Simulation summary

Pd5ZnS in #123 was studied in r²SCAN, where its colour CIELAB (L*) equals 82, its colour CIELAB (a*) equals 1, its colour CIELAB (b*) equals 4 and its colour CIELAB (C*) equals 4. Within r²SCAN, Mn6Ge2CN in #115 (remark: metallic, and in good metals electrons carry most of the heat) is found to have a bulk over shear modulus of 1.65, a longitudinal sound speed of 5.41 km/s, a transverse sound speed of 3.13 km/s, a mean sound speed of 3.48 km/s, a Debye temperature of 442 K and a minimum lattice thermal conductivity of 1.2 W/(m K).